Calculated properties

boundary diffusion of N in hcp Ru along the (11-24)[1-100] symmetric tilt boundary
functional: GGA-PBEsol
remark: the same calculation in r2SCAN missed its lab check
E<sub>m</sub>(N_i) along [1-100]: 1.74 eV
E<sub>m</sub>(N_i) along [22-4-3]: 1.41 eV

amorphous In-Ga-Zn oxide (In:Ga:Zn = 1:3:2), Zn atom (neighbours O at 1.95, 1.99 and 2.19 Å; H at 1.57 Å; nearest metal Ga at 2.84 Å; 1.57 Å from the defect) at an O vacancy holding one H (charge -1; as H on metal; the missing O was bonded to 2 Ga and 1 Zn; nearest metals Ga at 1.5 Å, Ga at 1.6 Å, Zn at 2.0 Å, Ga at 3.5 Å and Zn at 3.5 Å)
functional: LAK on r2SCAN geometries
remark: such values missed their lab check; a learned potential made the glass; metals trap two of the electrons, and in HSE06 such forms are almost never as stable as charge +1
⁶⁷Zn quadrupolar coupling constant C_Q: 29.8 MHz
quadrupole asymmetry parameter η: 0.85

SiCl<sub>3</sub>OCH<sub>3</sub>* scission to SiCl<sub>2</sub>OCH<sub>3</sub>* + Cl* on Si-terminated ZrSi<sub>2</sub> (021) (axis convention c < a < b)
functional: rev-vdW-DF2
remark: this method missed its lab check; the saddle is mainly another motion than the bond's breaking
transition-state energy relative to the gas-phase reactant: -0.27 eV

a-InZnO (In:Zn = 2:1), O atom (bonded to 2 In and 2 Zn; 3.45 Å from the defect) at interstitial H (charge +1; as a hydroxyl; nearest metals In at 2.7 Å, In at 2.8 Å, Zn at 2.8 Å, In at 2.9 Å and In at 3.1 Å)
functional: HSE06 on r2SCAN geometries
remark: such values missed their lab check; a learned potential made the glass
nuclear quadrupole coupling constant C_Q of ¹⁷O: -1.15 MHz

4H-silicon carbide (space group P6<sub>3</sub>mc, hexagonal), sulfur–gallium defect pair (SC–GaSi), 4H polytype, charge 0, spin 1/2, on the hexagonal site of C and the hexagonal site of Si, about C1 symmetry, nucleus: S with 3 Si at 2.16 to 2.19 Å and 1 Ga at 2.28 Å, part of the defect, 2.19 Å from the atom with the most spin
functional: HSE
remark: may not be the lowest state of this charge; the cell is far too small for this state; sensitive to the k-mesh; the isotropic part lacks core polarization
smallest-magnitude principal value of the ³³S hyperfine tensor: 60.0 MHz
intermediate-magnitude principal value of the ³³S hyperfine tensor: 61.6 MHz
largest-magnitude principal value of the ³³S hyperfine tensor: 65.6 MHz

a single Mn adatom at a close-packed step of Ag(100)
functional: transition-state theory on r2SCAN+rVV10
remark: this method missed its lab check on barriers
periphery-diffusion hopping rate per path along the foot of the step at 25 °C: 7e+06 s⁻¹
periphery-diffusion hopping rate per path along the foot of the step at 100 °C: 9.7e+07 s⁻¹
periphery-diffusion hopping rate per path along the foot of the step at 250 °C: 1.9e+09 s⁻¹
periphery-diffusion hopping rate per path along the foot of the step at 400 °C: 1e+10 s⁻¹

the gas-phase dissociative ionization e⁻ + In(NH2)(NHtBu)2 → In(NHtBu)2⁺ + NH2 + 2 e⁻
functional: PBE0-D3(BJ)//ωB97X-D3(BJ)
remark: not checked against measurements
0 K thermochemical threshold energy: 8.81 eV

elementary step CHNH<sub>2</sub>* → CHNH* + H* on the Al/Cu-terminated η2-CuAl(001) surface, with cell axes ordered b < c < a
functional: harmonic transition-state theory on optB88-vdW//rev-vdW-DF2
remark: the same calculation in rev-vdW-DF2 missed its lab check on barriers
lg(k<sub>fwd</sub>/s⁻¹) at 200 °C: 4.5
lg(k<sub>fwd</sub>/s⁻¹) at 300 °C: 6.1
lg(k<sub>fwd</sub>/s⁻¹) at 400 °C: 7.2
log10 of the reverse rate constant in s⁻¹ at 300 °C, per site at unit coverages: 2.2

wurtzite ZnO (space group P63mc), Ag on Zn's site next to Li on Zn's site, charge -1, spin 1/2, about Cs symmetry, nucleus: O with 1 Li at 1.92 Å and 3 Zn at 1.93 Å, 4.6 Å from the atom with the most spin
functional: r2SCAN on HSE06 geometries
remark: in a test radical the isotropic part was over 25% off the all-electron value
isotropic hyperfine interaction with the oxygen-17 nucleus: -2.32 MHz
A<sub>dip</sub>(¹⁷O) (A∥ = A<sub>iso</sub> + 2A_dip): -2.10 MHz

gaseous Mo(CO)5(thf), name: pentacarbonyl(tetrahydrofuran)molybdenum
functional: ωB97X-D3(BJ)
θ<sub>max</sub>(C–Mo–O): 180 °

a single Co adatom on Cu(110) under 1.5% of biaxial compression
functional: transition-state theory on RPBE with r2SCAN+rVV10's prefactor
remark: not checked against measurements
k<sub>hop</sub> per path along the easiest direction (T = 25 °C): 8.3e+06 s⁻¹
k<sub>hop</sub> per path along the easiest direction (T = 100 °C): 1.1e+08 s⁻¹
k<sub>hop</sub> per path along the easiest direction (T = 250 °C): 2e+09 s⁻¹
k<sub>hop</sub> per path along the easiest direction (T = 400 °C): 1e+10 s⁻¹

ScAl (space group Pm-3m, cubic), self-supporting film (orientation (100), thickness 2.87 nm), 17-atomic-layer slab with two Al-terminated surfaces
functional: RPBE on rescaled r2SCAN geometries
g(E<sub>F</sub>), electronic density of states per atom at the Fermi level: 0.421 states/(eV atom)

HfSiO4 (space group I41/amd), Ag on Hf's site, in the growth that favours it most, with chemical potentials relative to the elements of 0 eV for Ag and -9.45 eV for Hf
functional: r2SCAN with HSE06 band edges
remark: not checked against measurements
E<sub>f</sub>(q = 0, E<sub>F</sub> = E<sub>VBM</sub>): 5.90 eV
E<sub>f</sub>(q = -1, E<sub>F</sub> = E<sub>VBM</sub>): 7.09 eV
E<sub>f</sub>(q = -2, E<sub>F</sub> = E<sub>VBM</sub>): 9.15 eV
E<sub>f</sub>(q = -3, E<sub>F</sub> = E<sub>VBM</sub>): 13.18 eV
E<sub>form</sub> (E<sub>F</sub> at midgap): 1.90 eV

F on O's site in amorphous In-Ga-Zn oxide (In:Ga:Zn = 1:1:4), mean over sites
functional: HSE06 (relaxed in HSE06)
remark: a learned potential made the glass; not checked against measurements; the sites that gave a value needn't be typical
Fermi level, counted upwards from the conduction band minimum, at which the ion takes two electrons and parts into a neutral O vacancy and a distant ion (charge +1): 0.51 eV

a-GaZnO (Ga:Zn = 1:5), interstitial H (charge 0; as H on metal; nearest metals Zn at 1.7 Å, Zn at 1.7 Å, Ga at 2.9 Å, Zn at 3.0 Å and Zn at 3.1 Å)
functional: HSE
remark: not checked against measurements; a learned potential made the glass; the structure isn't a minimum in HSE06
energy gained per defect on disproportionation into the two neighbouring charge states, positive if this form is never stable, hydride only at -1: 2.26 eV

monoclinic hafnium oxide (space group P2<sub>1</sub>/c, monoclinic), lithium–nitrogen defect pair (Li<sub>i</sub>–N<sub>O</sub>), charge +1, spin 1/2, on the O site with 3 Hf at a mean 2.08 Å, about C1 symmetry, nucleus: Hf with 6 O at 2.07 to 2.23 Å, 1 N at 2.15 Å and 1 Li at 2.46 Å, 2.15 Å from the atom with the most spin
functional: DD-PBE0 on HSE06 geometries
remark: this charge is never the stable one
net spin within the atom's Voronoi cell: -0.005 electrons

vitreous GeO<sub>2</sub>, one NH3 molecule, at one cell's bottleneck, in a ring of 11 Ge and 11 O atoms, centred 2.21 Å from the nearest atom of the undisturbed glass, closest contact H to O 1.84 Å
functional: transition-state theory on r2SCAN+rVV10
remark: not checked against measurements; a learned potential made the glass; may hold only below about 10^-8 Pa; a lower path may be missing; uncertain by an order of magnitude or more; a real film may be far more permeable
log10 of that cell's dilute-gas permeability in mol/(m s Pa) at 25 °C: -19.7

a shorted capacitor of polar (Pca21) Hf0.5Zr0.5O2 (001) between Mo(110) electrodes, 8 cation planes thick, ordered alloy, bcc Mo strained to fit the film, abrupt single-domain model, polarization counted from cubic fluorite, with Ru in place of the metal of the electrode's first plane at its top interface, polarized toward the top interface
functional: r2SCAN+rVV10
remark: not checked against measurements; an electrode reconstructed
out-of-plane polarization P<sub>z</sub> of the film's central structure, evaluated at zero field with cubic fluorite as the reference: 62.5 μC cm⁻²
D-field in the middle of the film: 64.8 μC cm⁻²
out-of-plane strain at the film centre with respect to bulk constrained to the same in-plane lattice: -0.4 %

2H-aluminum nitride, aluminum-site osmium (OsAl), charge +2, spin 1/2, about Cs symmetry, nucleus: Al with 4 N at 1.86 to 1.95 Å, 3.24 Å from the atom with the most spin, mean of 2 alike
functional: PBEsol on HSE06 geometries
remark: the isotropic part lacks core polarization
isotropic ²⁷Al HFCC: 10.2 MHz
²⁷Al anisotropic hyperfine constant b (A∥ = a + 2b): 1.38 MHz

bare Ta(110), Cl atom (bonded to Mo, and to 3 Ta of the surface; one of 4 alike) of intact adsorbed MoCl5, coverage 0.81 per nm²
functional: RPBE ΔSCF on r2SCAN+rVV10 geometries
remark: its lab check passed, but had no case like this; at best metastable, as a reacted form is lower
Cl 2p3/2 core-level binding energy (CLBE, Fermi-level reference, aligned to one measured peak): 200.00 eV

CF adsorbed on bare monoclinic ZrO2(-111), coverage 0.75 per nm², intact
functional: r2SCAN+rVV10
remark: at best metastable, as a reacted form is lower in r2SCAN+rVV10; a bond of the surface opens
surface deformation energy: 1.39 eV
energy cost of distorting the adsorbate from its free geometry to its adsorbed geometry: 0.11 eV
interaction energy between the deformed adsorbate and the deformed surface: -4.12 eV
change in nonlocal dispersion energy on adsorption: -0.13 eV
change in zero-point vibrational energy on adsorption: 0.10 eV
highest harmonic wavenumber of the adsorbate: 1153 cm⁻¹

adsorbate-free ZrN(100), ordered monolayer of the carboxylic acid C5H10O2 (R-COOH → RCOO* + ½ H2, R = butyl), 1-molecule cell, 3.18 molecules/nm²
functional: optB88-vdW on rev-vdW-DF2 geometries
remark: this kind of calculation missed its lab check; such changes were mostly too negative; noisy by about 0.05 eV
work function shift ΔΦ on coating: 0.13 eV

reaction MoCp2Cl2* → Mo(cyclo[CCHCHCHCH])CpCl2* + H* on Mo(110) precovered with 5.7 CH3 per nm², periodic surface cell of 1.75 square nanometres
functional: optB88-vdW//rev-vdW-DF2
remark: the same calculation in rev-vdW-DF2 missed its lab check on clean surfaces' barriers; an adsorbed state may be short-lived
E<sub>a</sub> from the adsorbed reactant: 0.28 eV

zinc-blende GaAs (space group F-43m), As on Ga's site next to B on Ga's site, charge 0, Cs symmetry, local vibrational mode: the highest of 3
functional: r²SCAN
¹¹B→¹⁰B isotope shift of the harmonic frequency for the defect's B atom: 23.7 cm⁻¹

free-standing Hf<sub>0.5</sub>Zr<sub>0.5</sub>O<sub>2</sub> slab (parent phase: monoclinic P21/c, orientation: (011), cation layers: 8), interleaved Hf and Zr planes, each face modified by 3 replacement(s) of one O with 2 F per 38 Å² cell
functional: r2SCAN+rVV10
remark: not checked against measurements
magnitude of the vacuum-level offset between the two faces: 0.01 eV

a-GaZnO (Ga:Zn = 5:1), Ga atom (bonded to 4 O and 1 H; to 4 O without the defect; 1.57 Å from the defect) at an O vacancy holding one H (charge +1; as H on metal; the missing O was bonded to 3 Ga; nearest metals Ga at 1.6 Å, Ga at 1.9 Å, Ga at 2.3 Å, Ga at 3.2 Å and Ga at 3.6 Å)
functional: r²SCAN
remark: such values missed their lab check; a learned potential made the glass; includes a lasting rearrangement of the glass
⁷¹Ga QCC (C_Q): -25.8 MHz
quadrupole asymmetry parameter η: 0.64

magnesium oxide (space group Fm-3m, cubic), scandium–scandium defect pair (ScMg–ScMg), lowest formation energy configuration for each q
functional: HSE
remark: the pair may not be bound; the supercell may bias an open shell's anisotropy; not checked against measurements
(+2/+1) charge transition level above the VBM at -1.5% hydrostatic volume change: 5.110 eV
(+2/+1) charge transition level above the VBM at +1.5% hydrostatic volume change: 5.139 eV
charge transition level ε(+2/+1) relative to the VBM at -2% biaxial strain in the (001) plane, most favorable defect orientation: 5.054 eV
charge transition level ε(+2/+1) relative to the VBM at +2% biaxial strain in the (001) plane, most favorable defect orientation: 5.115 eV
defect level E(+2/+1) − E<sub>v</sub> in the most stable orientation, uniaxially stressed along [110] to -1% strain: 5.069 eV
defect level E(+2/+1) − E<sub>v</sub> in the most stable orientation, uniaxially stressed along [110] to +1% strain: 5.059 eV

boron nitride (space group F-43m, cubic), boron-site lanthanum (LaB), defect charge +2, concentration 1e20 cm⁻³, carrier-phonon scattering not included
functional: PBEsol (partly with r2SCAN force constants) + T-matrix and Boltzmann transport
remark: the same calculation in r2SCAN missed its lab check on dopants that give free carriers; the defect's scattering is probably a little low; from a small supercell, whose images affect the defect strongly
lattice thermal conductivity at 300 K with defect scattering from force-constant changes only: 396 W/(m K)

reaction Al(CH3)2Cl* → Al(CH3)Cl* + CH3* on Al-terminated γ-TiAl(110) precovered with 17.5 F per nm², periodic surface cell of 1.37 square nanometres
functional: rev-vdW-DF2
remark: this method missed its lab check on clean surfaces' barriers; the layer has a lower arrangement that the search missed; the barrier may be too high, as the path starts above the reactants' lowest state; the surface itself rearranges; the search may have missed a lower arrangement of the layer; may include a further rebuilding of the surface; DFT didn't follow the whole path; it binds differently on the clean surface
coverage-induced shift of the transition-state energy from its clean-surface value, both relative to the gas phase: 1.11 eV

the reaction Sc(Me-amd)3* → Sc(CH3NC(CH3)NCH2)(Me-amd)2* + H* on Al/Sc-terminated Al3Sc(111) precovered with 10.3 Sc per nm², 2.03 nm² cell, Me-amd: N,N'-dimethylacetamidinate
functional: RPBE//rev-vdW-DF2
remark: the barrier may be too high, as the path starts above the reactants' lowest state; the surface itself rearranges
transition-state energy relative to the gas-phase reactant: -1.78 eV

amorphous In-Ga oxide (In:Ga = 1:5), O atom (bonded to 3 Ga; 2.65 Å from the defect) at an O vacancy holding two H (charge 0; as two H on metals; the missing O was bonded to 3 Ga; nearest metals Ga at 1.9 Å, Ga at 1.9 Å, Ga at 2.1 Å, Ga at 3.1 Å and Ga at 3.6 Å)
functional: HSE06 on r2SCAN geometries
remark: such values missed their lab check; a learned potential made the glass
nuclear quadrupole coupling constant C_Q of ¹⁷O: 5.76 MHz

reaction of HF with In(OH)<sub>2</sub>(H<sub>2</sub>O)–AsH<sub>2</sub> (model compound for InAs) that cleaves the In–As linkage in aqueous solution, plus 4 explicit H2O, etchant conc. 1 M, route beginning with attachment of the incoming group to the metal
functional: ωB97M-V/SMD//B3LYP-D4
remark: this method missed its lab check; no saddle was found, so a constrained structure stands in for it; includes the metal's uptake of water; the metal may hold too few waters
ΔG of TS1 for In-F bond formation at 25 °C with respect to the separate reactants: 15.7 kJ mol⁻¹